Calculated properties

At the DFT-PBEsol level, TaGe (space group P3m1, No. 156) (remark: without LO-TO splitting) shows a highest Γ-point phonon frequency of 271 cm-1.
At the AM05 level, VGe2 (space group I4/mmm) (+5.4% shear strain between [001] and [110]) (remark: without LO-TO splitting) shows a highest Γ-point phonon frequency of 266 cm-1.
According to rVV10, 2H-TaTe2 (space group P63/mmc, No. 194) (remark: without LO-TO splitting) has a highest Γ-point phonon frequency of 205 cm-1.
At the SevenNet-0 (machine-learned potential) level, BeMg2BN3 (space group P63/mmc, No. 194) (remark: without LO-TO splitting) shows a highest Γ-point phonon frequency of 1876 cm-1.